* Zr4AuP in P4/mcc: PET-OMAD-S (machine-learned potential) heat of formation -0.76 eV atom⁻¹
* Sr2MgH6, film with its surfaces parallel to the (10-10) planes, ~9 Å thick, indexed on the ordered crystal's axes: HSE06@PBE calculated band-gap energy 2.42 eV
* PbSnI4 in P2/m, 2D form, 1-layer: PBEsol+D3 electron affinity 3.86 eV
* FeNi2Pt in P4/mmm: DFT-PBEsol atomic volume 11.9 A^3/atom
* CaCdSn2O6 in R3: DFT-r2SCAN atomic volume 13.3 A^3/atom
* Al2NP in P3m1, (11-20) surface, 5.2 Å film: BLYP surface energy γ 0.57 J m⁻²
* SbBN2 in P3m1, S substituting for N (site 4 of 4), 1 in 16: rev-vdW-DF2 (remark: doubtful) electronic density of states near the Fermi level (within about 0.4 eV) 0.133 states/eV per atom
* YSc2AlN4 in P2/m, Si_Al, substitution level 1/4: DFT (LDA) unit-cell edge length a 5.466 Å, unit-cell parameter b 3.138 Å, unit-cell edge length c 5.488 Å, avg. dopant–NN distance (6 neighbors) 2.079 Å, volumetric strain based on volume per atom -0.809 %
* zinc-blende ZnSe: DFT-PBEsol largest normal-mode wavenumber at the simulation cell's Brillouin-zone center 215.3 cm⁻¹
* CrSb2 in Pnnm, (001) surface, 7.8 Å film: DFT-PBEsol (remark: not the ground state) calculated band-gap energy 0.00 eV [lab value: bulk CrSb2 (Pnnm): band gap = 0.14 eV (200 to 260 K, thermal gap, resistivity versus temperature)]
* Ba3BPO3 in P63/mmc, Ge_P, substitution level 1/6: DFT-r2SCAN unit-cell edge length a 5.536 Å, unit-cell edge length c 13.57 Å, avg. dopant–NN distance (8 neighbors) 3.493 Å, volumetric strain based on volume per atom 0.469 %
* orthorhombic NiGe in Pnma, (010) surface, 3.5 Å film: DFT (LDA) electronic density of states near the Fermi level (within about 0.2 eV) 0.771 states/eV per atom